DFT results

- RbCoF3 (Pm-3m): HSE06+D3 spin moment of Co 2.65 μB; vs expt.: RbCoF3 (phase not stated): ordered moment = 3 μB (for Co, 4.2 K)